Calculated properties

β-SiC, Ni incorporated on the Si sublattice, charge -1, 3 unpaired electrons, no free-carrier scattering, 1e20 defects/cm³; r2SCAN + T-matrix and Boltzmann transport (remark: this method missed its lab check on dopants that give free carriers; the defect's scattering is probably a little low; leaves out scattering by the defect's spin or reorientation); average phonon-defect scattering rate at 2 THz due to force-constant changes only: 0.043 ns⁻¹; average phonon-defect scattering rate at 3 THz due to force-constant changes only: 0.23 ns⁻¹; average phonon-defect scattering rate at 4 THz due to force-constant changes only: 0.78 ns⁻¹; average phonon-defect scattering rate at 6 THz due to force-constant changes only: 6.4 ns⁻¹; average phonon-defect scattering rate at 8 THz due to force-constant changes only: 72 ns⁻¹; average phonon-defect scattering rate at 12 THz due to force-constant changes only: 65 ns⁻¹
cubic BAs, Na interstitial, charge +1, no free-carrier scattering, 1e20 defects/cm³; r2SCAN + T-matrix and Boltzmann transport (remark: this method missed its lab check on dopants that give free carriers); average phonon-defect scattering rate at 1.5 THz due to force-constant changes only: 0.12 ns⁻¹; average phonon-defect scattering rate at 2 THz due to force-constant changes only: 0.41 ns⁻¹; average phonon-defect scattering rate at 3 THz due to force-constant changes only: 2.4 ns⁻¹; average phonon-defect scattering rate at 4 THz due to force-constant changes only: 12 ns⁻¹; average phonon-defect scattering rate at 6 THz due to force-constant changes only: 81 ns⁻¹; average phonon-defect scattering rate at 8 THz due to force-constant changes only: 81 ns⁻¹
cubic diamond (C), Mg at a substitutional site, charge -2, no free-carrier scattering, 1e20 defects/cm³; PBEsol (partly with r2SCAN force constants) + T-matrix and Boltzmann transport (remark: the same calculation in r2SCAN missed its lab check on dopants that give free carriers; from a small supercell, whose images affect the defect strongly); average phonon-defect scattering rate at 4 THz due to force-constant changes only: 0.50 ns⁻¹; average phonon-defect scattering rate at 6 THz due to force-constant changes only: 2.9 ns⁻¹; average phonon-defect scattering rate at 8 THz due to force-constant changes only: 13 ns⁻¹; average phonon-defect scattering rate at 12 THz due to force-constant changes only: 320 ns⁻¹; average phonon-defect scattering rate at 16 THz due to force-constant changes only: 180 ns⁻¹; average phonon-defect scattering rate at 24 THz due to force-constant changes only: 100 ns⁻¹
2H-AlN, Fe incorporated on the Al sublattice, neutral, 5 unpaired electrons, 1e20 defects/cm³; PBEsol (partly with r2SCAN force constants) + T-matrix and Boltzmann transport (remark: the same calculation in r2SCAN missed its lab check; leaves out scattering by the defect's spin or reorientation); average phonon-defect scattering rate at 2 THz due to force-constant changes only: 0.091 ns⁻¹; average phonon-defect scattering rate at 3 THz due to force-constant changes only: 0.43 ns⁻¹; average phonon-defect scattering rate at 4 THz due to force-constant changes only: 1.3 ns⁻¹; average phonon-defect scattering rate at 6 THz due to force-constant changes only: 8.4 ns⁻¹; average phonon-defect scattering rate at 8 THz due to force-constant changes only: 27 ns⁻¹; average phonon-defect scattering rate at 12 THz due to force-constant changes only: 26 ns⁻¹